Simulation summary

HSE06 hybrid DFT run on InP, silicon incorporated on the phosphorus sublattice, charge 0, spin 1/2, about Cs symmetry, nucleus: In with 3 P at 2.54 to 2.56 Å and 1 Si at 2.65 Å, 2.65 Å from the atom with the most spin (remark: sensitive to the k-mesh) finished: net spin within the atom's Voronoi cell = 0.090 electrons, s-orbital spin population in the atom's PAW sphere = 0.004 electrons, p-projected spin magnetization within the atom's PAW sphere = 0.101 electrons, d-projected spin magnetization within the atom's PAW sphere = 0.019 electrons
r2SCAN meta-GGA run on Ga-Zn-O in the amorphous phase (Ga:Zn at. ratio 2:1), Zn atom (bonded to 4 O; 3.94 Å from the defect) at an O vacancy (charge 0; the missing O was bonded to 2 Ga and 1 Zn; nearest metals Zn at 1.6 Å, Ga at 1.7 Å, Ga at 2.4 Å, Ga at 3.1 Å and Ga at 3.2 Å) (remark: such values missed their lab check; a learned potential made the glass) finished: C_Q (e²qQ/h) of ⁶⁷Zn = 49.4 MHz, electric field gradient asymmetry parameter = 0.43
r²SCAN-D4//ωB97X-D3(BJ) run on the product complex of the gas-phase protolysis SiF(OCH3)3 + CH3OH → Si(OCH3)4 + HF, singlet (remark: not checked against measurements) finished: ΔH_298 with respect to the isolated reactants = -0.3 kJ/mol
r2SCAN meta-GGA run on amorphous indium gallium zinc oxide with an atomic ratio of In:Ga:Zn = 1:3:2, Ga atom (bonded to 4 O; to 5 O without the defect; 2.38 Å from the defect) at an O vacancy (charge +2; the missing O was bonded to 1 In, 2 Ga and 1 Zn; nearest metals In at 2.1 Å, Zn at 2.3 Å, Ga at 2.4 Å, Ga at 2.4 Å and In at 2.8 Å) (remark: not checked against measurements; a learned potential made the glass; without the cell's charged background, about 0.2 eV higher per unit of positive charge; with the core hole its sign may differ) finished: initial-state gallium 1s core-electron binding energy minus its mean value in the film without defects = 0.23 eV, initial-state Ga 1s core-level binding energy shift relative to the same atom in the defect-free structure = 0.29 eV
HISS + one-dimensional multiphonon theory with HSE06 coupling run on baddeleyite-type HfO2, interstitial iron, net spin 3 μB at charge +3 and 4 μB at charge +2 (remark: a lower electronic state was found; the host also self-traps holes; the repulsion is overstated; such values missed their lab check badly, and real capture can be far faster) finished: σp(T = 300 K) for direct multiphonon capture of a hole at a defect of charge +2 = 8.7e-21 cm²
HSE06 hybrid DFT run on Si2ON2 (Cmc21), Re on Si's site (remark: spin-orbit coupling matters here, and is left out; less sure for a partly filled d or f shell; a charge may not be stable; the host's gap may be too narrow) finished: charge-state transition level (−/0) referenced to the VBM = 4.49 eV, charge-state transition level (−/0) under the CBM = 2.11 eV, charge-state transition level (2−/−) referenced to the VBM = 4.72 eV, charge-state transition level (2−/−) under the CBM = 1.87 eV
LAK with a full core hole on r²SCAN geometries run on amorphous InGaZnO4 (cooled at 3 K/ps), O atom (neighbours Ga at 2.00 Å (which has 5 O), Zn at 2.10 Å (4 O), In at 2.14 Å (5 O), In at 2.43 Å (6 O); 1.91 Å from the defect) at an O vacancy (charge +2; the missing O was bonded to 2 In and 2 Ga; nearest metals Ga at 2.0 Å, Ga at 2.3 Å, In at 2.5 Å, In at 2.5 Å and Ga at 3.0 Å), 1 eV broadening, energy scale calibrated to ZnO's measured peak (remark: such values missed their lab check; a learned potential made the glass) finished: O K-edge onset energy (σ = 0.25 Mb) = 531.56 eV, spectral centroid Ec of the oxygen K-edge absorption in the range 528 to 548 eV = 538.15 eV, E_peak (O K-edge XAS, peak 1 of 2) = 534.3 eV, energy of the 2nd of 2 peaks in the O K-edge XANES = 537.9 eV
rev-vdW-DF2 run on surface reaction SiHF_ads → SiH_ads + F_ads on single-crystal Pt(111) (remark: this method missed its lab check; the saddle has no imaginary mode on a rigid slab) finished: activation barrier relative to the adsorbed reactant = 1.76 eV